Computed values

## monoclinic Mg2CdSe3 in No. 9, As_Se defect (site 2 of 3), substitution level 1/18
HSE06 results
remark: doubtful: it includes the strain energy of another functional's geometry
ΔE_sub: 2.91 eV

## orthorhombic La2Ni9Si in No. 65, Gd_La defect, substitution level 1/6
PBEsol results
ΔE_sub: -0.33 eV